Task: estimate the WC result for monoclinic Pt3PdSi4 [Pm] (+2.4% [001]/[100] shear strain).
Answer: density of states within about 0.2 eV of the Fermi level 0.233 states/eV per atom